At the SevenNet-l3i5 (machine-learned potential) level, CaLuNa₃Se₄ (P4̄3m) shows a bulk modulus K of 31 GPa.

At the SevenNet-0 (machine-learned potential) level, Hg₂SeTe (P3m1) shows a lowest optical phonon frequency at Γ (imaginary shown as negative) of 17.81 cm⁻¹.

Experiment gives unstrained Bi2S3 (orthorhombic, Pnma) a density of 6.78 g/cm³ (298 K). According to r2SCAN+D3(BJ), Bi₂S₃ (R3̄m) (+1.5% biaxial strain in the (0001) plane) has a lattice constant a of 4.073 Å, a c lattice constant of 27.61 Å, a density of 6.457 g cm⁻³, an avg. NN distance rNN of 2.785 Å, a shortest bond length from Bi to its first coordination sphere of 2.735 Å and a largest Bi–ligand distance in the first coordination shell of 2.986 Å.

According to PBE+U, IrNiO4 (Cmmm) has an average volume per atom of 10.8 Å3/atom.